EuAu2(SO4)4 in C2/m, no. 12 by HSE → computed direct band gap 0.09 eV
CeAc(BO3)2 in C2/c, no. 15 by HSE → computed direct band gap 4.27 eV
Na3LiCuTeO6 in C2, no. 5 by HSE → computed direct band gap 3.92 eV, computed Eg (with SOC) 3.83 eV
RaSrTe2 in R-3m, no. 166 by HSE → computed direct band gap 2.95 eV, computed Eg (with SOC) 2.13 eV, computed spin-orbit-corrected direct band-gap energy 2.66 eV
Tm2MoSbO8 in Cmmm, no. 65 by HSE (remark: 4f levels left out) → computed direct band gap 2.97 eV
Ni2FeGeO6 in P1, no. 1 by HSE → computed direct band gap 2.06 eV
C4H5NO2S2 in P212121, no. 19 by HSE → computed direct band gap 4.01 eV, computed Eg (with SOC) 3.97 eV
Ni2O(SO4) in I41/amd by HSE → computed direct band gap 4.34 eV
Ba2CdReO6 in Fm-3m, no. 225 by HSE → computed direct band gap 1.40 eV
BaGe2O2N2 in Pbcn by HSE → computed direct band gap 4.86 eV, computed Eg (with SOC) 4.83 eV
RbMnScSe3 in Cmcm, no. 63 by HSE → computed direct band gap 2.56 eV
Fr2U3S8 in C2/m by HSE → computed direct band gap 0.65 eV
NbVO4 in I41md, no. 109 by HSE → computed direct band gap 2.44 eV
Ti(H2PO4)(PO4) in P21/c, no. 14 by HSE → computed direct band gap 4.66 eV, computed Eg (with SOC) 4.62 eV
low-temperature 2H-BaMnO3 by HSE → computed direct band gap 4.01 eV
LiFeGe2O6 in C2/c, no. 15 by HSE → computed direct band gap 4.19 eV